rev-vdW-DF2 predicts that the reaction Al(EtCp)Cl2* → Al(EtCp)Cl* + Cl* on Al-terminated Ni2Al3(10-11) has a transition-state Al–Cl bond length for the bond being broken of 3.11 Å, a ν$_{imag}$ of the transition state (magnitude, slab frozen) of 62 cm⁻¹, a net adsorbate charge at the transition state from Bader analysis of -2.69 e and a zero-point energy contribution to the forward activation barrier of -0.04 eV.

rev-vdW-DF2 predicts that the reaction AlCl3* → AlCl2* + Cl* on Al-terminated γ-TiAl(110) precovered with 4.4 N(CH3)2 per nm² (surface cell area 1.37 nm²) (remark: the saddle has no imaginary mode on a rigid slab; the layer rearranges into a higher form than its reference, and a lower one may exist) has a transition-state Al–Cl bond length for the bond being broken of 2.50 Å, a net adsorbate charge at the transition state from Bader analysis of -0.54 e and a zero-point energy contribution to the forward activation barrier of -0.02 eV.

rev-vdW-DF2 gives AlCl dissociation (AlCl* → Al* + Cl*) on RhAl(110), Al/Rh terminated, at a P precoverage of 7.9 per nm² (surface cell area 1.01 nm²) (remark: the layer has a lower arrangement that the search missed; the barrier may be too high, as the path starts above the reactants' lowest state; the surface itself rearranges; counts from the reactant's rearranged layer; the top may be too high, as its layer is in a higher form than the reactant's; the search may have missed a lower arrangement of the layer) a transition-state Al–Cl bond length for the bond being broken of 4.68 Å, a ν$_{imag}$ of the transition state (magnitude, slab frozen) of 44 cm⁻¹, a net adsorbate charge at the transition state from Bader analysis of 0.02 e and a zero-point energy contribution to the forward activation barrier of -0.03 eV.